[r2SCAN with spin–orbit coupling] AsS2 [P-1]: intrinsic carrier concentration n_i at T = 900 K = 1e+16 per cm³
[r2SCAN with spin–orbit coupling] SrAg2GeSe4 [I222] (remark: The undoped crystal's own electrons and holes change the coefficient by 10 μV/K or more up to 10¹⁹ per cm³ at 600 K and up to 10¹⁹ at 900 K, and the second set's often at heavier doping and lower temperature too. Those values hang on the gap, and on giving electrons and holes the same relaxation time. r2SCAN usually makes a gap too narrow. HSE06 gives these bands a gap of 0.73 eV): intrinsic carrier concentration n_i at T = 300 K = 3.9e+16 per cm³, intrinsic carrier concentration n_i at T = 600 K = 1.6e+18 per cm³, intrinsic carrier concentration n_i at T = 900 K = 7.5e+18 per cm³
[r2SCAN with spin–orbit coupling] AgVTeO6 [P-31c] (remark: The undoped crystal's own electrons and holes change the coefficient by 10 μV/K or more up to 10¹⁹ per cm³ at 300 K, up to 10²⁰ at 600 K and up to 10²¹ at 900 K, and the second set's often at heavier doping and lower temperature too. Those values, of which some even have their sign reversed, hang on the gap, and on giving electrons and holes the same relaxation time. r2SCAN usually makes a gap too narrow. HSE06 gives these bands a gap of 1.08 eV): intrinsic carrier concentration n_i at T = 300 K = 4.1e+18 per cm³, intrinsic carrier concentration n_i at T = 600 K = 6e+19 per cm³, intrinsic carrier concentration n_i at T = 900 K = 2e+20 per cm³
[HSE06 with spin–orbit coupling] BeGeAsP [I212121]: intrinsic carrier concentration n_i at T = 600 K = 8.4e+13 per cm³, intrinsic carrier concentration n_i at T = 900 K = 1.4e+16 per cm³
[HSE06 with spin–orbit coupling] tetragonal Ba5Sb2OSe [P4/mmm, No. 123]: intrinsic carrier concentration n_i at T = 600 K = 2e+15 per cm³, intrinsic carrier concentration n_i at T = 900 K = 8.6e+16 per cm³
[HSE06 with spin–orbit coupling] Na5GaGe2 [P21/m]: intrinsic carrier concentration n_i at T = 300 K = 5.3e+15 per cm³, intrinsic carrier concentration n_i at T = 600 K = 6.8e+17 per cm³, intrinsic carrier concentration n_i at T = 900 K = 5e+18 per cm³
[r2SCAN with spin–orbit coupling] 6-MnP4 (remark: The undoped crystal's own electrons and holes change the coefficient by 10 μV/K or more up to 10¹⁸ per cm³ at 600 K and up to 10¹⁹ at 900 K, and the second set's often at heavier doping and lower temperature too. Those values hang on the gap, and on giving electrons and holes the same relaxation time. r2SCAN usually makes a gap too narrow. HSE06 gives these bands a gap of 1.61 eV): intrinsic carrier concentration n_i at T = 600 K = 4.7e+17 per cm³, intrinsic carrier concentration n_i at T = 900 K = 9.2e+18 per cm³
[r2SCAN with spin–orbit coupling] tetragonal LiIrSn4 [I4/mcm, No. 140] (remark: The undoped crystal's own electrons and holes change the coefficient by 10 μV/K or more up to 10²¹ per cm³ at 300 K, up to 10²¹ at 600 K and up to 10²¹ at 900 K, and the second set's often at heavier doping and lower temperature too. Those values, of which some even have their sign reversed, hang on the overlap, and on giving electrons and holes the same relaxation time. HSE06 gives these bands no gap): intrinsic carrier concentration n_i at T = 300 K = 3.9e+20 per cm³, intrinsic carrier concentration n_i at T = 600 K = 4.9e+20 per cm³, intrinsic carrier concentration n_i at T = 900 K = 6.2e+20 per cm³
[HSE06 with spin–orbit coupling] tetragonal Be2SnGeP4 [I-4, No. 82]: intrinsic carrier concentration n_i at T = 900 K = 3.6e+15 per cm³
[HSE06 with spin–orbit coupling] rhombohedral BiScS3 [R3c, No. 161]: intrinsic carrier concentration n_i at T = 900 K = 1.1e+16 per cm³
[r2SCAN with spin–orbit coupling] orthorhombic MgOs3B4 [Cmcm, No. 63] (remark: The undoped crystal's own electrons and holes change the coefficient by 10 μV/K or more up to 10²¹ per cm³ at 300 K, up to 10²¹ at 600 K and up to 10²¹ at 900 K, and the second set's often at heavier doping and lower temperature too. Those values, of which some even have their sign reversed, hang on the overlap, and on giving electrons and holes the same relaxation time. r2SCAN can close a real gap. HSE06 gives these bands no gap): intrinsic carrier concentration n_i at T = 300 K = 6.1e+21 per cm³, intrinsic carrier concentration n_i at T = 600 K = 6.1e+21 per cm³, intrinsic carrier concentration n_i at T = 900 K = 6.2e+21 per cm³
[HSE06 with spin–orbit coupling] monoclinic CdZnTeSe [Cc, No. 9]: intrinsic carrier concentration n_i at T = 900 K = 7.4e+14 per cm³